First-principles data

r2SCAN predicts that InSmS₃ (space group #62) has an energy of formation of -1.52 eV per atom. Boltzmann equation in r2SCAN predicts that MnSnF6 (space group R-3) (temperature: 300) has a mean width of the phonons, as a share of their frequency, at 300 K by the Boltzmann equation in r2SCAN of 3.91 % and a share of the lattice thermal conductivity that is tunnelling between modes at 300 K by the Boltzmann equation in r2SCAN of 10.17 %.